Computed values

When La3Y4Te8 (C2/m) is calculated with r2SCAN+rVV10, the 5d-projected electron count per La site in the occupied bands is 2.2, the 4f-projected electron count per La site in the occupied bands is 0.2, the occupied La 4f band center relative to the Fermi level is -2.27 eV, the 4d-projected electron count per Y site in the occupied bands is 2.1, the 5s-projected electron count per Te site in the occupied bands is 1.6 and the occupied Te 5s band center relative to the Fermi level is -12.28 eV.
When CePtSn (P$\bar{6}$2m) is calculated with r2SCAN, the 5d-projected electron count per Ce site in the occupied bands is 2.2, the occupied Ce 5d band center relative to the Fermi level is -2.98 eV, the 4f-projected electron count per Ce site in the occupied bands is 1.2, the occupied Ce 4f band center relative to the Fermi level is -0.37 eV, the 5d-projected electron count per Pt site in the occupied bands is 8.9 and the occupied Pt 5d band center relative to the Fermi level is -3.82 eV.
We ran r2SCAN+rVV10 on ScSiSe$_3$ (R$\bar{3}$) and found that its 3d-projected electron count per Sc site in the occupied bands is 1.6, its 3p-projected electron count per Si site in the occupied bands is 2.4, its 4p-projected electron count per Se site in the occupied bands is 4.6 and its occupied Se 4p band center relative to the valence band maximum is -2.08 eV.
We ran r2SCAN+rVV10 on C$_{14}$H$_{16}$MnN$_2$O$_6$ (P2$_1$/c) and found that its 2p-projected electron count per C site in the occupied bands is 2.4, its occupied C 2p band center relative to the valence band maximum is -6.28 eV, its 2p-projected electron count per O site in the occupied bands is 4.8 and its occupied O 2p band center relative to the valence band maximum is -5.31 eV.